Computed values

thermal ALD of RuAl on Al-terminated RuAl(100) from Ru(C6H6)(chd), then Al(C2H5)3, doses: 10 Pa for 2 s then 100 Pa for 10 s, with 5 s purges, chd: 1,3-cyclohexadiene | a mean-field microkinetic model on RPBE//rev-vdW-DF2 (worse than guessing on published processes) (remark: this model missed its lab check; growth from the precursor alone may be false; the model has no sink for the precursor's carbon, so any that stays limits growth; no growth of RuAl; that may be false, as this functional puts deposition too far uphill; not yet steady) | net Al growth per cycle (400 °C) 0.0092 atoms/nm² | net Ru growth per cycle (400 °C) 0.00 atoms/nm²
elementary step HCN* + * → CH* + N* on C54-TiSi2(111) with Si termination | RPBE//rev-vdW-DF2 | activation barrier from the adsorbed reactant 1.07 eV | energy of the transition state relative to the gas-phase reactant 0.32 eV
silicon carbide (SiC) in F-43m, (110) antiphase boundary, after in-plane rigid-body translation from the ideal structure, 3% compressive strain normal to the plane, including work against the constant stress | HSE06 on r2SCAN geometries (remark: not checked against measurements) | fault energy 2317 mJ/m²
CC(C)CHCHCC adsorbed on the Ru (10-15) facet | optB88-vdW//rev-vdW-DF2 (remark: the same calculation in rev-vdW-DF2 missed its lab check) | formation energy (against CH4(g) and H2(g)) 7.31 eV
In-Ga-Zn oxide (amorphous, 3:1:1 metal atomic ratio), O atom (bonded to 3 In and 1 Ga; 3.86 Å from the defect) at an O vacancy holding two H (charge +2; as one H on metal and a hydroxyl; the missing O was bonded to 3 In; nearest metals In at 1.8 Å, In at 2.5 Å, In at 2.7 Å, Zn at 3.3 Å and In at 3.5 Å) | DFT (r2SCAN) (remark: such values missed their lab check; a learned potential made the glass) | quadrupole coupling C_Q of ¹⁷O 2.21 MHz | field-gradient asymmetry η 0.51
H on O's site in a stack of monoclinic HfO2(001) between TaC(001) electrodes, 1.9 Å from the outermost electrode layer at interface 1, site with 2 Hf + 1 Ta nearest neighbours, areal density 7.5×10¹³ cm⁻² | hybrid DFT (HSE06) (remark: one site in one model; includes another atom's leaving its site; includes a wider rearrangement of the stack; not checked against measurements) | formation energy at the electrode's Fermi level (against H2 molecules and O2 molecules) 3.98 eV
[Fe(NH2OH)(H2O)5]²⁺ + NH2OH ⇌ [Fe(NH2OH)2(H2O)4]²⁺ + H2O in water, ligand, in any protonation state: hydroxylamine | LC-ωPBE-D3(BJ)/SMD//B3LYP-D4 with no outer waters (remark: the same calculation in ωB97M-V/SMD missed its lab check; the method's mean absolute error on like measurements is 8.8 log units) | log10 of the binding constant at 25 °C 1.0
hydroxylated (010) surface of β-Ga2O3 with OH densities of 5.8 nm⁻² (terminal) and 5.8 nm⁻² (bridging), C atom (in C9H24HfN3; bonded to 2 H, N and C; one of 3 alike) of the adsorbed product of the step O-H* + Hf(NEtMe)4 → O-Hf(NEtMe)3* + HNEtMe, surface coverage 0.73 nm⁻² | HSE06 ΔSCF on r2SCAN+rVV10 geometries (remark: not checked against measurements; the product may have lower forms) | core-level C 1s binding-energy shift (relative to C bonded to 2 H, N and C in gaseous Hf(NEtMe)4) -0.97 eV
disordered RuO2 layer on Ru(0001), with 3.8 OH per nm² (a model of ruthenium's native oxide), reaction O-H* + HfCl4 → O-HfCl3* + HCl, 1.57 nm² cell, gas at 10 Pa | transition-state theory on rev-vdW-DF2//r2SCAN+rVV10 (remark: this method missed its lab check on sticking probabilities; a structure isn't fully relaxed; its electronic state is in doubt; one patch of a glass that a learned potential made; with estimated vibrations) | log10 of the reverse rate constant in s⁻¹ (250 °C) 12.7 | log10 of the reaction probability per collision (250 °C) -0.3
substrate-free Hf0.5Zr0.5O2 film 5 cation layers thick, cut parallel to the (-111) plane of the monoclinic P21/c crystal, interleaved Hf and Zr planes, top and bottom surfaces each with 3 HCl adsorbed per 44 Å² cell | r2SCAN+rVV10 (remark: not checked against measurements) | mean bond length of O bound to 4 cations (at the surface) 2.20 Å | mean Bader charge of O bound to 4 cations (at the surface) -1.35 e | mean bond length of OH bound to 3 cations (at the surface) 2.24 Å | mean Bader charge of OH bound to 3 cations (at the surface) -0.71 e | mean bond length of H2O bound to 1 cation (at the surface) 2.17 Å | mean Bader charge of H2O bound to 1 cation (at the surface) -0.01 e
gaseous Hf(OH), name: hydroxohafnium | binary-encounter-Bethe (BEB) theory on Hartree-Fock orbitals with an ωB97M-V threshold (remark: not checked against measurements; its ionization threshold is unsure; Hartree-Fock's electronic state may differ from DFT's) | electron-impact ionization rate coefficient (Maxwellian electrons, kT = 2 eV) 2.1e-15 m³/s | electron-impact ionization rate coefficient (Maxwellian electrons, kT = 3 eV) 8.6e-15 m³/s | electron-impact ionization rate coefficient (Maxwellian electrons, kT = 5 eV) 3.1e-14 m³/s | electron-impact ionization rate coefficient (Maxwellian electrons, kT = 10 eV) 9.4e-14 m³/s
monoclinic (P21/c) ZrO2 with Y on 6.25% of the cation sites and Nb on 6.25% of the cation sites, stress-free, one quasi-random Zr28Y2Nb2O64 cell | r2SCAN+rVV10 (remark: not checked against measurements) | shortest edge of the pseudocubic cell 5.132 Å | middle edge of the pseudocubic cell 5.240 Å | longest edge of the pseudocubic cell 5.290 Å